DFT results

trigonal WMo2O8 (P-3m1) was studied in r2SCAN+rVV10, where its lattice parameter a equals 5.637 Å, its lattice parameter c equals 6.022 Å, its density equals 5.047 g cm⁻³, its average nearest-neighbor distance equals 1.787 Å, its minimum distance from O to its nearest neighbors equals 1.712 Å and its maximum distance from O to its first-shell neighbors equals 1.925 Å.
Within GGA-PBEsol, Mg4Pd3AuAl2 (C2) is found to have a V/N of 17.5 Å^3/atom.
orthorhombic Zr4Ag3AuZn4 (Imm2) was studied in GGA-PBEsol, where its longitudinal sound speed in the polycrystalline material equals 4.531 km/s, its vt (polycrystal) equals 2.328 km/s and its ΘD (elastic) equals 300.9 K.
Within BLYP, TiPH (F-43m) is found to have a formation enthalpy of -0.21 eV/atom.